First-principles data

- film of cubic NaBr(100) on orthorhombic TlI(001): r²SCAN+rVV10 work of separation (WoS) 0.269 J/m^2, minimum atom–atom distance between film and substrate 3.18 angstrom, interfacial dipole -0.132 eV
- cubic Co(100) contact on cubic C(100), lattice match 2: r²SCAN+rVV10 with HSE06 band edges (remark: this method failed a lab check: a barrier's change between two metals on one substrate) Schottky barrier height for electrons 4.57 eV, Schottky barrier height for holes 0.737 eV
- film of tetragonal TaAs(101) on cubic GaSb(110): r²SCAN+rVV10 minimum atom–atom distance between film and substrate 2.56 angstrom, interfacial dipole 0.521 eV
- film of tetragonal SnO2(100) on rhombohedral CuInO2(01-12), lattice match 2: r²SCAN+rVV10 work of separation (WoS) 0.972 J/m^2, minimum atom–atom distance between film and substrate 2.11 angstrom, interfacial dipole 1.55 eV
- HfRuRh2In2 (P4mm, #99): r²SCAN bulk elastic modulus 183 GPa
- film of orthorhombic LaScO3(001) on cubic InP(110): r²SCAN+rVV10 work of separation (WoS) 1.32 J/m^2, minimum atom–atom distance between film and substrate 2.15 angstrom, interfacial dipole -1.58 eV
- orthorhombic NiSb2(010) contact on cubic K2Te(111), lattice match 2: r²SCAN+rVV10 with HSE06 band edges (remark: this method failed a lab check: a barrier's change between two metals on one substrate) Schottky barrier height for electrons 1.36 eV, Schottky barrier height for holes 1.43 eV
- amorphous Al0.7Sr0.3O1.35 on GaN: r²SCAN with hybrid band edges (remark: a learned potential made the glass; this method failed a lab check: barrier for electrons) electron tunneling barrier 2.21 eV
- cubic NaF(100)/rhombohedral AgScO2(01-12) heterojunction: r²SCAN+rVV10 with HSE06 band edges VBO (NaF − AgScO2) -4.09 eV, CBO (NaF − AgScO2) 1.22 eV
- Li/BP(110) interface: r²SCAN with HSE06 band edges (remark: this method failed a lab check: a barrier's change between two contacts on one III–V crystal; this method failed a lab check: a barrier's change between two nitrides or other such compounds on Si or Ge) Schottky barrier height for electrons 1.15 eV, Schottky barrier height for holes 0.793 eV
- Fm-3m SrF2(110) on F-43m SiGe(110), fit 2: r²SCAN+rVV10 work of separation (WoS) 0.223 J/m^2, minimum atom–atom distance between film and substrate 3.08 angstrom, interfacial dipole -0.207 eV
- film of cubic Fe(110) on trigonal SiO2(01-11): r²SCAN+rVV10 minimum atom–atom distance between film and substrate 1.94 angstrom